r²SCAN+rVV10 with HSE06 band edges run on At₅Br₃K₈ [R3̄m], Se replacing Br (remark: further charges may be stable) finished: transition level above valence band (0/-1) = 1.70 eV, transition level below conduction band (0/-1) = 2.31 eV
r²SCAN with HSE06 band edges run on Cu₂MgS₂Se₂Si [Fmm2], Al replacing Si, in the growth that favours it most finished: formation energy with Fermi level in mid gap = -0.03 eV